We ran LDA on hexagonal WSiC2 (P6_3mc, hexagonal) and found that its average DOS within approximately ±0.4 eV of the Fermi level is 0.384 states/eV per atom, its isotropic shear modulus μ (Hill approximation) is 118.3 GPa, its Young's modulus E in the Hill approximation is 305.5 GPa, its elastic modulus C11 is 425.8 GPa, its elastic modulus C12 is 160.4 GPa and its elastic modulus C13 is 129.0 GPa. When the (0 0 1) facet of monoclinic ZrTiO4 (P2/c, monoclinic) (12.7 Å slab) is calculated with HSE06, the ionization potential is 7.08 eV. We ran AM05 on O substituting for C in HfTiC2 (R-3m) (1 in 14) (remark: doubtful: it includes the strain energy of another functional's geometry) and found that its ΔE_sub is -4.49 eV. When a neutral F_i center in monoclinic Ga2Al3As5 (Cm, monoclinic) (30-atom supercell) is calculated with LDA, the calculated widest gap in the density of states around EF is 0.832 eV and the calculated E_gap (HOMO-LUMO) is 0.000 eV. We ran PBEsol on the (1 0 0) facet of rutile TiO2 (P4_2/mnm, tetragonal) (4.6 Å slab) and found that its calculated bandgap energy is 3.29 eV. Experimentally, bulk TiO2 (rutile, P42/mnm) has a band gap of 3.0 eV (direct). We ran PBE on a Ge_Si center in orthorhombic ZrSi2 (Fddd, orthorhombic) (substituted fraction x = 1/24) and found that its average DOS within approximately ±0.4 eV of the Fermi level is 0.352 states/eV per atom. When Cs2Hg2Sb2SeS5 (Cm) is calculated with LDA, the average distance from Se to its 3 nearest neighbors is 2.681 Å and the average distance from S to its 3 nearest neighbors is 2.659 Å. We ran PBEsol+D3(BJ) on a neutral Te vacancy (site 4 of 4) in a sheet of BiSbSeTe2 (20-atom cell) (remark: doubtful) and found that its electron affinity is 4.50 eV. When an O_N center (site 3 of 4) in orthorhombic Hf5Zr2N7 (Immm, orthorhombic) (O doping level: 14.3%) is calculated with LDA, the average DOS within approximately ±0.4 eV of the Fermi level is 0.311 states/eV per atom. When monoclinic TiCl4 (P2/c, monoclinic) is calculated with PBE+D3(BJ), the bulk modulus is 12 GPa. When B substituting for Si in TaSiC2 (P3m1) (25% B) is calculated with PBEsol, the average DOS within approximately ±0.4 eV of the Fermi level is 0.371 states/eV per atom. When tetragonal SnSiC2 (P-4m2, tetragonal) is calculated with r²SCAN, the calculated widest gap in the density of states around EF is 1.403 eV and the calculated E_gap (HOMO-LUMO) is 1.403 eV. When a neutral H_i center in trigonal CaZn2P2 (P-3m1, trigonal) (relative to the pure elements, supercell of 30 atoms) is calculated with PET-OMat-S (machine-learned potential), the formation enthalpy is 1.31 eV. When the (11-20) surface of In2GaAs3 (P3m1) (6.4 Å film) is calculated with LDA, the calculated bandgap energy is 0.27 eV. We ran PET-OMat-S (machine-learned potential) on a neutral In_Ga center (site 1 of 3) in triclinic InGaAs2 (P1, triclinic) (relative to the pure elements, supercell of 24 atoms) and found that its formation enthalpy is 0.28 eV. We ran SevenNet-l3i5 (machine-learned potential) on a neutral Va_In center (next to 8 In and 2 Ni) in hexagonal KNi2In9 (P6/mmm, hexagonal) (relative to the pure elements, supercell of 24 atoms) and found that its formation enthalpy is 0.35 eV.